Computed values

compound; space group; case; theory; volume [Å³ per atom]
Se2 Ta1 Te2 Zr1; P3̄m1, No. 164; at 1 GPa; r2SCAN+rVV10+SOC; 26